Task: estimate the PBEsol result for Ge1 O4 Sn1 (space group P2₁/c, No. 14).
Answer: formation energy per atom -1.62 eV/atom

Q: What does PBE give for Al8 Cu1 Ni1 Zn2 (space group P422, No. 89) (remark: doubtful: it includes the strain energy of another functional's geometry)?
A: The formation energy per atom is -0.14 eV/atom.

Q: What does SevenNet-0 (machine-learned potential) give for Cl12 Cs1 In2 Li2 Rb3 (space group R3m, No. 160)?
A: The formation energy per atom is -1.71 eV/atom.

Q: What does r²SCAN give for Ge1 O8 Si1 Sn2 (space group Immm, No. 71)?
A: The formation energy per atom is -2.01 eV/atom.

Q: What does PBEsol give for C5 Si4 Sn1 (space group R3m, No. 160)?
A: The formation energy per atom is 0.04 eV/atom.

Q: What does WC give for In3AsP2 (space group Cc) (remark: doubtful: it includes the strain energy of another functional's geometry)?
A: The formation energy per atom is -0.21 eV/atom.

Task: estimate the PBE result for Si4 Ta1 Ti1 (space group F222, No. 22) (remark: doubtful: it includes the strain energy of another functional's geometry).
Answer: formation energy per atom -0.49 eV/atom

Task: estimate the WC result for As1 Cu1 Si1 Zr1 (space group P4/nmm, No. 129) (remark: doubtful: it includes the strain energy of another functional's geometry).
Answer: formation energy per atom -0.66 eV/atom

Task: estimate the MACE-MPA-0 (machine-learned potential) result for a sheet of HfNbS4 (space group P2/m) (1 layer) (remark: doubtful: it includes the strain energy of another functional's geometry).
Answer: formation energy per atom -1.25 eV/atom

Task: estimate the PET-OMat-S+D3(BJ) (machine-learned potential) result for Bi1 S3 Sb1 (space group Cm, No. 8).
Answer: formation energy per atom -0.37 eV/atom

Q: What does PET-OMat-S (machine-learned potential) give for Hf1 Se4 Ti1 (space group C2/m, No. 12) (remark: doubtful: it includes the strain energy of another functional's geometry)?
A: The formation energy per atom is -1.20 eV/atom.

Q: What does LDA give for N3 Sc2 Y1 (space group C2/m, No. 12)?
A: The formation energy per atom is -2.27 eV/atom.

Q: What does PBE+D3(BJ) give for GeSiO4 (space group Pmn21) (remark: doubtful: it includes the strain energy of another functional's geometry)?
A: The formation energy per atom is -2.06 eV/atom.

Task: estimate the PET-OMAD-S+D3(BJ) (machine-learned potential) result for a sheet of Mo1 S4 W1 (space group Cm, No. 8) (1 layer).
Answer: formation energy per atom -0.90 eV/atom

Task: estimate the revPBE result for BaPbHfZrO6 (space group Pmmm).
Answer: formation energy per atom -2.72 eV/atom

Task: estimate the PBE result for Al2 Ga1 H9 (space group P-3m1, No. 164).
Answer: formation energy per atom 0.12 eV/atom